[HSEsol] Cs2NbO3F (I4mm): theoretical minimum direct energy gap = 3.727 eV
[vdW-DF-cx] silver boride AgB (No. 166) (remark: doubtful): Fermi velocity averaged over the Fermi surface = 8.472 10⁵ m/s
[mBEEF] Mg-Y-Au-Cd compound MgYAu2Cd2 (No. 164): average DOS within approximately ±0.2 eV of the Fermi level = 0.423 states/eV per atom
[WC] yttrium scandium indium nitride YSc2InN4 (No. 160): theoretical bandgap energy = 0.70 eV
[DFT-PBEsol] Rh-Zn-In compound Rh2ZnIn (No. 123), -1% (110) biaxial strain (remark: without LO-TO splitting): top zone-centre optical mode = 224 cm^-1
[DFT (r2SCAN)] magnesium niobium oxide Mg2NbO3 (No. 12): enthalpy of formation = -2.33 eV/atom
[EAM (force field)] 2H-Au: softest optical mode frequency at q = 0 (negative if unstable) = 52.61 cm^-1
[mBEEF] zirconium titanium selenide ZrTi2Se6 (No. 164), ε_[1-100] = -1.2%, uniaxial: average DOS within approximately ±0.2 eV of the Fermi level = 0.127 states/eV per atom
[MS2] ordered Ti0.5Hf0.5S1.5Se0.5 (No. 156) (remark: doubtful: the gap is so narrow that the bands may be inverted): hole effective mass (harmonic mean over directions) = 0.194 m_e
[DFT (r2SCAN)] BSi2P (No. 122), P = 8 GPa: theoretical bandgap energy = 0.44 eV
[DFT-PBEsol] calcium dysprosium sulfide Ca2DyS3 (No. 164): enthalpy of formation = -2.23 eV/atom
[PET-MAD-S 1.6 (machine-learned potential)] GaAl2NP2 (Cm): volume = 16.5 Å³/atom
[SevenNet-0 (machine-learned potential)] scandium cobalt nickel boride ScCoNiB2 (No. 119): single-crystal elastic constant C44 = 69.58 GPa, polycrystalline Poisson's ratio ν (Hill average) = 0.333, speed of sound (longitudinal, polycrystalline) = 6.723 km s⁻¹, vt (polycrystal) = 3.365 km s⁻¹, Debye temperature ΘD from the average sound velocity = 517.1 K
[DFT-PBEsol] YCrF6 (Fm-3m): theoretical bandgap energy = 2.11 eV
[vdW-DF] ordered Hf0.25Zr0.75O2 (No. 1) (remark: doubtful: it includes the strain energy of another functional's geometry): enthalpy of formation = -3.66 eV/atom
[evGW0@r2SCAN] lithium silver gallium sulfide LiAgGa2S4 (No. 121): theoretical bandgap energy = 3.02 eV